{"compound": "R3m-structured InGaZnO4 with 4.9×10²⁰ W atoms per cubic centimeter in place of 4% of its Ga atoms", "system": "layered host with Ga and Zn in separate planes, neutral periodic dopants, undoped r2SCAN lattice kept, Wyckoff site symmetry 3m, no SOC", "method": "LAK on r2SCAN geometries", "remark": "not checked against measurements; another form is close in energy, and other methods may prefer it", "Fermi level above the conduction band edge (undoped host with as many electrons in jellium) [eV]": 0.763}
{"compound": "amorphous In-Ga mixed oxide with a molar In-to-Ga ratio of 1:1", "system": "Ga atom (bonded to 5 O; 2.64 Å from the defect) at an O vacancy (charge +2; the missing O was bonded to 2 In and 1 Ga; nearest metals In at 1.9 Å, In at 2.3 Å, Ga at 2.6 Å, Ga at 3.1 Å and In at 3.2 Å)", "method": "LAK on r2SCAN geometries", "remark": "such values missed their lab check; a learned potential made the glass", "quadrupole coupling C_Q of ⁷¹Ga [MHz]": -34.7}
{"compound": "amorphous 2:3:1 indium-gallium-zinc oxide", "system": "Ga atom (bonded to 4 O; 3.39 Å from the defect) at interstitial H (charge -1; as a hydroxyl; nearest metals Ga at 2.6 Å, Ga at 2.6 Å, Ga at 2.8 Å, Ga at 3.4 Å and Zn at 3.4 Å)", "method": "r²SCAN", "remark": "not checked against measurements; a learned potential made the glass; it may ionize in a larger cell; metals trap two of the electrons, and in HSE06 such forms are almost never as stable as charge +1; without the cell's charged background, about 0.2 eV higher per unit of positive charge; with the core hole its sign may differ", "initial-state Ga 1s binding-energy shift (relative to its element's mean in the defect-free film) [eV]": -0.05, "initial-state Ga 1s binding-energy shift (relative to the same atom without the defect) [eV]": 0.14}
{"compound": "reaction Ir(cod)(Cp)* → Ir(Cp)* + cod* on Ir(211) precovered with 5.5 H per nm²", "system": "1.82 nm² cell, cod: 1,5-cyclooctadiene", "method": "harmonic transition-state theory on rev-vdW-DF2", "remark": "this method missed its lab check on clean surfaces' barriers; an adsorbate's ring lies on the surface, and has nearly left its metal; the barrier may be far too high, as the path may not begin at the reactant's lowest pose; DFT didn't follow the whole path; may be too fast, as any rise to the separated fragments isn't counted", "log10 of the forward rate constant in s⁻¹ (200 °C)": -2.9, "log10 of the forward rate constant in s⁻¹ (300 °C)": 0.5, "log10 of the forward rate constant in s⁻¹ (400 °C)": 2.8}
{"compound": "otherwise Cl-covered Ge(001)-2×1", "system": "band of the Ge-H stretch of GeH bonded to three Ge (one mode per cell) at the reacting site after the step SiH4(g) → SiH3* + H* (at the two atoms of one dimer (bare Ge and bare Ge)), 2.6 nm² cell", "method": "GGA-PBEsol", "remark": "the product may have lower forms", "mean length of the stretching bonds [Å]": 1.542}
{"compound": "Pd", "space_group": "Fm-3m", "system": "Mg on Pd's site at the 1/2⟨110⟩ edge dislocation, Burgers vector 1/2⟨110⟩, line along ⟨112⟩, glide plane (111), one defect per 9.5 Å of line", "method": "GGA-PBEsol", "distance of its best site from the core's centre [Å]": 1.4}
{"compound": "α-cristobalite SiO2(101) with 4.9 OCH3 per nm²", "system": "surface C atom (bonded to 3 H, and to Br of the adsorbate; 0.4 Å above the adsorbate-free surface's top heavy atom) beside reacted HBr (split into CH3Br (with CH3 from the slab, with no bond to the surface) and H (on O)), coverage 0.61 per nm²", "method": "HSE06 ΔSCF on r2SCAN+rVV10 geometries", "remark": "its lab check passed, but had no case like this; other products may be lower", "core-level C 1s binding energy (from the vacuum level of the adsorbate-free surface, calibrated to one measured line) [eV]": 290.90}
{"compound": "gas-phase reaction HfCp2Cl2 + cyclo[CH2SiH2CH2SiH2] → Hf(CH2SiH2CH2SiH2(cyclo[CHCHCHCHCH]))CpCl2", "system": "second reactant: a molecular model of a carbosilane ring of two Si; surface modeled: a low-k organosilicate", "method": "PBE0-D3(BJ)//ωB97X-D3(BJ)", "remark": "not checked against measurements; another of the model's groups binds in the highest saddle, which may lie too low", "activation enthalpy at 298 K (from separated reactants, singlet path) [kJ/mol]": 189.0}